Simulation summary

* H2F3⁻ pathway for Si–O cleavage of the SiO_xN_y model cluster Si(NH2)(OH)2-OSiH3 in water, 3 further explicit waters, etchant at 1 mol/L, associative path: PBE0-D3(BJ)/SMD//B3LYP-D4 (remark: this method missed its lab check) Gibbs energy of the reactant complex relative to the separated reactants (25 °C) -5.8 kJ/mol, Gibbs energy of the first transition state relative to the separated reactants (Si-F forms, 25 °C) 29.3 kJ/mol, Gibbs energy of the first intermediate relative to the separated reactants (adduct, 25 °C) -35.1 kJ/mol, Gibbs energy of the second transition state relative to the separated reactants (Si-F forms and H transfer, 25 °C) 10.7 kJ/mol, Gibbs energy of the second intermediate relative to the separated reactants (adduct, 25 °C) -14.0 kJ/mol, Gibbs energy of the third transition state relative to the separated reactants (H transfer, 25 °C) -6.8 kJ/mol
* Ge–Si bond cleavage in GeH2(SiH3)-SiH3 (a cluster model of SiGe) by HF in aqueous solution, 4 further explicit waters, etchant at 1 mol/L, direct path with no adduct: LC-ωPBE-D3(BJ)/SMD//B3LYP-D4 (remark: this method missed its lab check; ωB97M-V's barriers for Ge and SiGe are far above those from measured etch rates) Gibbs energy barrier at 25 °C (largest rise from the reactants or any minimum reached first) 180.2 kJ/mol, log10 of the Eyring rate per bond in s⁻¹ (25 °C, 1 mol/L of etchant) -18.8
* wurtzite GaN, tin–lithium complex (Sn_Ga–Li_Ga), charge 0, spin 1/2, about C1 symmetry, nucleus: N with 4 Ga at 1.95 Å, 2.99 Å from the atom with the most spin: HSE06 net p spin on the atom (in its PAW sphere) 0.035 electrons
* amorphous Si3N4 with 4.3 NH2 and 4.3 NH per nm², etch step (*N)2SiF2 + HF(g) + NH3(g) → (*N)SiF3 + *NH + NH3(g) (HF breaking the Si-N back bond, with NH3 as the proton's relay; once the site has reacted with 1 HF), at the Si that starts bonded to F at 1.59, F at 1.61, N at 1.73 and N at 1.75 Å, whose 1.75 Å bond breaks, 1.16 nm² cell: transition-state theory on RPBE//r2SCAN+rVV10 (remark: r2SCAN+rVV10 missed its lab check on barriers; a lower path may exist; a proton is already shared or passed in the adsorbed state; its edge-sharing tetrahedra may be unusually reactive; one patch of a glass that a learned potential made; one site of one small amorphous model; the surface is metastable, as it has a lower form) log10 of the rate constant of crossing the barrier in s⁻¹ (from the adsorbed state, 25 °C) -15.8, log10 of the rate constant of crossing the barrier in s⁻¹ (from the adsorbed state, 250 °C) -3.9, log10 of the rate constant of crossing the barrier in s⁻¹ (from the adsorbed state, 600 °C) 2.4